According to r2SCAN+rVV10, InZrS2 in R-3m has a reflection dip wavelength λ_dip of 570 nm and a dip reflectivity R_dip of 28 %.
According to DFT-r2SCAN, InHfS2 in R-3m has a reflection dip wavelength λ_dip of 520 nm and a dip reflectivity R_dip of 21 %.
According to DFT-r2SCAN, Ca2RhPd3Sb4 in P-4m2 has a reflection dip wavelength λ_dip of 490 nm and a dip reflectivity R_dip of 30 %.
According to DFT-r2SCAN, SrAcGa3 in Cmcm has a reflection dip wavelength λ_dip of 490 nm and a dip reflectivity R_dip of 43 %.